First-principles data

cubic RuNb2Ta (F-43m, no. 216) / DFT-LDA / cell volume per atom 15.9 A^3/atom